DFT results

Ti₄GaSn in P6̄m2, germanium substituting for gallium (Ge_Ga), substitution level 1/6 | MACE-MPA-0 (machine-learned potential) | substitution energy: -0.38 eV
Na₂LaSbTe₂S₂ in P2/m | DFT (LDA) | reciprocal of the direction-averaged inverse hole effective mass: 0.421 mₑ